Simulation summary

Task: estimate the DFT-r2SCAN result for the point defect I_i in copper dialuminide (CuAl2) (I4/mcm, No. 140) (alternative low-energy site, I kicks out a host Al atom and occupies its site, coordinated by 4 Cu and 12 Al, 0.18 Å from the nearest ideal Al position, with host Al displaced off-lattice).
Answer: minimum I-Cu distance 2.71 Å and minimum I-Al distance 2.98 Å

Q: What does DFT-r2SCAN give for I at a vacancy trap site in copper (Cu) (Fm-3m, No. 225) (nearest neighbors of I: 12 Cu)?
A: The minimum I-Cu distance is 2.67 Å and the I–vacancy distance (vacancy on the nearest ideal Cu site) is 0.00 Å.